DFT results

With r²SCAN, we obtain for Ni14GaSn (space group P4/mmm) a Bader partial charge averaged over Ni sites of -0.07 e, a Bader partial charge averaged over Ga sites of 0.42 e and a Bader partial charge averaged over Sn sites of 0.56 e.
Calculations on Y5ON4 (space group Immm) with r²SCAN yield an ωp of 4.01 eV, an rms Fermi velocity ⟨v_F²⟩^(1/2) of 8.20 ×10⁵ m/s, a product of resistivity and mean free path of 25.4 ×10⁻¹⁶ Ω m², a lowest free-carrier plasma energy of 3.52 eV, a max. plasma freq. of 4.35 eV and a ρ × λ (best axis) of 21.5 ×10⁻¹⁶ Ω m².
With r2SCAN+U, we obtain for CsBaMnO4 (space group No. 62) a nearest-neighbour Mn–O distance of 1.69 Å, a nearest-neighbour Ba–O distance of 2.71 Å and a nearest-neighbour Cs–O distance of 2.99 Å.
With r2SCAN+U, we obtain for AgNi2RuO6 (space group R3) an atomic volume of 11 Å^3/atom.
Calculations on Cs2Na12S7 (space group No. 147) with r²SCAN yield an electron band mass of 0.30 m0.
With r2SCAN+U, we obtain for RbBaPuBr6 (space group No. 163) a modulus of the Pu atomic spin moment with SO coupling of 4.65 Bohr magnetons and a total spin magnetization with SOC of 4.86 μB per formula unit.
Calculations on ZrAg2Zn9 (space group R-3m) with r²SCAN yield a rigidity modulus of 30.9 GPa, a tensile modulus of 84.4 GPa, a Poisson's ratio of 0.36, a calculated density of 8.14 g/cc, a bulk modulus of elasticity of 103 GPa and a universal anisotropy index (5G_V/GR + KV/KR − 6) of 1.9.
Calculations on Ca6Pd2AuN (space group No. 14) with r²SCAN yield an E_f of -0.7 eV atom⁻¹.